Calculated properties

Crystal & Symmetry & System & Method & Remark & Result \\
\hline
Cr5Co & Cmmm & - & MACE-MPA-0 (machine-learned potential) & not the ground state & lowest optical phonon frequency at Γ (imaginary shown as negative) 118.7 cm-1 \\
orthorhombic V$_6$CrMn & Cmmm & - & DFT (PBEsol) & - & cell volume per atom 12.3 Å^3/atom \\
monoclinic C$_6$H$_6$BrN & P2$_1$/m & at 1.5 GPa & rVV10 & doubtful & hole effective mass (harmonic mean over directions) 3.253 m_0 \\
YSc2InN4 & Cm & - & SOGGA11 & - & conduction-band effective mass 0.42 m_0 \\